First-principles data

At the HSE06 level, CsRb3Ge2Cl6Br2 (space group Amm2) shows a mean distance from Rb to its 9 nearest neighbours of 3.610 Å.
At the HSE06 level, C4KO4Rb3 (space group Amm2) shows a mean distance from Rb to its 9 nearest neighbours of 3.010 Å.